delafossite PdCoO2 in R-3m was studied in HSE06, where its electronic DOS in a window of about ±0.4 eV centered on the Fermi energy equals 0.083 states/eV per atom.
MnAu5In in P4/mmm was studied in PBEsol, where its computed band gap equals 0.00 eV.
the (001) FeSeS surface in P2_13 (slab thickness = 5.5 Å) was studied in r2SCAN, where its γ_surf equals 1.01 J m⁻².
Within PBEsol, Hf2CoNi3Si4 in P-4m2 is found to have an electronic DOS in a window of about ±0.4 eV centered on the Fermi energy of 0.592 states/eV per atom, a degree of spin polarisation around E_F of 1.17 % and a largest on-site spin moment of 0.332 μ_B.
Within WC, the neutral point defect V_In (site 1 of 2) in In2NAs in Pmc2_1 (32 atoms per supercell, pure elements as reference) (remark: doubtful: it includes the strain energy of another functional's geometry) is found to have a formation energy E_f of 3.26 eV.
An isolated sheet of MgVI4 in P2/m (1-layer-thick film) was studied in HISS, where its directionally averaged hole effective mass (harmonic mean) equals 0.963 m₀ and its largest on-site spin moment equals 2.838 μ_B.
Within optB86b-vdW, the (100) surface of MgAg2GeSe4 in I-4 (14.8 Å film) is found to have an EA of 5.19 eV.
Within PBEsol, the (100) surface of CuZn2Al in Pmmn (4.3 Å film) is found to have a γ_surf of 0.99 J m⁻².
the (101) Zn2GeTe4 surface in I-42m (slab thickness = 21.3 Å) was studied in WC (remark: doubtful: it includes the strain energy of another functional's geometry), where its γ_surf equals 0.33 J m⁻².
The neutral point defect V_Ag (next to 2 Ag, 5 Al and 5 Zn) in Ag3Zn4Al4 in P-1 (33 atoms per supercell, pure elements as reference) was studied in r2SCAN+rVV10, where its formation energy E_f equals 0.61 eV.
The (101) surface of OsAl2 in I4/mmm (8.9 Å film) was studied in LDA, where its electron work function equals 4.53 eV.
the (10-10) Zr3CoAl3Sn2 surface in P-62m (slab thickness = 6.0 Å) was studied in HSE06 (remark: doubtful: it includes the strain energy of another functional's geometry), where its γ_surf equals 1.21 J m⁻².
The point defect Cl_F (site 1 of 3) in MgAu2F8 in C2/m (1 out of 24) was studied in SevenNet-0 (machine-learned potential) (remark: doubtful: it includes the strain energy of another functional's geometry), where its substitution energy E_sub equals 1.44 eV.
The point defect Ag_Ir (site 1 of 4) in ScTi2Ir9 in P4/mmm (dopant: Ag, 5.56%) was studied in HSE06, where its electronic DOS in a window of about ±0.4 eV centered on the Fermi energy equals 0.587 states/eV per atom.
Within r2SCANh, Cd5ZnSe3Te3 in P3m1 is found to have a computed largest E_g near the Fermi energy of 1.228 eV and a computed gap between the highest occupied and lowest unoccupied levels of 1.228 eV.
Within r2SCAN+SOC, the neutral point defect V_Nb (next to 8 Nb) in Ta7Nb9 in Pm-3m (32-atom simulation cell, Nb-rich chemical potentials) (remark: doubtful: it includes the strain energy of another functional's geometry) is found to have a formation energy E_f of 2.51 eV.
Within optB88-vdW, MnP-type PdSi in Pnma is found to have an electronic DOS in a window of about ±0.4 eV centered on the Fermi energy of 0.280 states/eV per atom.
Within PBEsol, the neutral point defect Cu_i in SnGe in P-4m2 (32-site supercell) is found to have an electronic DOS in a window of about ±0.4 eV centered on the Fermi energy of 0.173 states/eV per atom.
the (0001) Li2ZnSi surface in P6_3/mmc (slab thickness = 4.1 Å) was studied in MS-PBEl, where its IP equals 1.79 eV.
The neutral point defect Rh_Pd in RhPdCuAl in F-43m (32-site supercell) was studied in AM05, where its electronic DOS in a window of about ±0.4 eV centered on the Fermi energy equals 0.485 states/eV per atom.
Within PBEsol, a neutral Cd vacancy (site 5 of 5) in MgCd5Se2Te4 in P3m1 (36-atom cell, from the pure elements) is found to have a formation energy E_f of 3.16 eV.
Pd3Al in P4/mbm was studied in r2SCAN, where its lattice constant a equals 5.366 angstrom and its c equals 4.051 angstrom.
Within PBEsol, the (010) MnFe5Co2 surface in Cmm2 (slab thickness = 5.9 Å) (remark: doubtful) is found to have a largest on-site spin moment of 2.727 μ_B.
Within LDA, the (100) AgCuHgSiS4 surface in I-4 (slab thickness = 13.8 Å) is found to have an electron work function of 5.72 eV.
Within DD-r2SCANH, the neutral point defect V_In (site 3 of 3) in In3Al5N8 in Cm (48-site supercell) is found to have a computed gap between the highest occupied and lowest unoccupied levels of 1.623 eV, a total spin moment m_s of the cell of 3 μ_B and a largest on-site spin moment of 0.554 μ_B.
The neutral point defect V_Sb (site 2 of 2) in a sheet of Sb2S3 (30-atom simulation cell, S-rich chemical potentials) was studied in SOGGA (remark: doubtful: it includes the strain energy of another functional's geometry), where its formation energy E_f equals 1.71 eV.
Within r2SCAN, a neutral Cu vacancy (next to 2 Cu and 6 Sn) in AuCu6Sn5 in Pm (24-atom cell, from the pure elements) is found to have a formation energy E_f of 0.51 eV.
The neutral point defect V_Sc (next to 3 S) in Sc8PTe3S3 in R-3m (30-site supercell) was studied in OFR2, where its electronic DOS in a window of about ±0.4 eV centered on the Fermi energy equals 0.536 states/eV per atom.
the (110) HfNbMn2 surface in Fm-3m (slab thickness = 8.7 Å) was studied in PBEsol+DMFT, where its maximum long-time d-shell magnetic moment in the paramagnetic phase equals 1.428 μ_B, its max. instantaneous d moment equals 2.414 μ_B and its mass enhancement factor equals 2.014.
the (110) NbRhCoGa surface in F-43m (slab thickness = 8.6 Å) was studied in HSE06 (remark: doubtful), where its electron work function equals 4.64 eV.
VW7 in P4/mmm was studied in r2SCAN, where its electronic DOS in a window of about ±0.4 eV centered on the Fermi energy equals 0.386 states/eV per atom.
The neutral point defect Ge_Ni (next to 2 Ge, 4 Ni and 4 Si) in Ni3GeSi2 in P2_1/m (24 atoms per supercell, pure elements as reference) was studied in PBEsol, where its formation energy E_f equals 3.43 eV.